According to PBEsol, the point defect Fe_Ni in Zr2NiGe2 in C2/m, no. 12 (1 in 6) has an energy of substitution of 0.6 eV. At the PBEsol level, the point defect Ti_Nb in Ta2NbWC3 in R3m, no. 160 (1 in 4) shows an energy of substitution of -0.7 eV. According to PET-OMAD-S (machine-learned potential), the point defect Sb_As (8-fold site) in Ta2As3P in C2/m, no. 12 (1 in 18) has an energy of substitution of 0.8 eV. According to r2SCAN+D3(BJ), the point defect Al_Ga in SrZn3Ga in I4mm, no. 107 (1 in 5) has an energy of substitution of 0.5 eV.